With DFT (PBEsol), we obtain for Co4Ni3 (Immm, No. 71) a mean atomic volume of 10.4 Å³/atom. With r2SCAN meta-GGA, we obtain for Nb2Au (Fmmm) a mean atomic volume of 17.6 Å³/atom. Calculations on Rb3TcO4 (I-42m, No. 121) with SG4 yield a mean atomic volume of 21.1 Å³/atom. With r2SCAN+D3(BJ)-ATM, we obtain for Ca3Cu2O4Br2 (I4/mmm) a mean atomic volume of 15.8 Å³/atom. Calculations on Mg2SbPO6 (Cmcm, No. 63) with HSE06 hybrid DFT yield a mean atomic volume of 12.2 Å³/atom. With MACE-MPA-0 (machine-learned potential), we obtain for CsCaSbBr6 (P312, No. 149) a mean atomic volume of 45.1 Å³/atom. Calculations on La2PdNi3As4 (P-4m2, No. 115) with DFT (PBEsol) yield a mean atomic volume of 17.2 Å³/atom. Calculations on La4Co3PdGe4N4 (I-42m) with PET-OMat-S (machine-learned potential) yield a mean atomic volume of 16.5 Å³/atom. Calculations on YCuSnS3 (Ama2) with optB88-vdW yield a mean atomic volume of 21.7 Å³/atom. With PET-OMAD-S (machine-learned potential), we obtain for LiLuPtGe (F-43m) a mean atomic volume of 16.4 Å³/atom. With HSE06 hybrid DFT, we obtain for Sc6Ru5 (Immm, No. 71) a mean atomic volume of 17.7 Å³/atom. Calculations on L12 NbCo3 with MACE-MPA-0 (machine-learned potential) yield a mean atomic volume of 12.2 Å³/atom.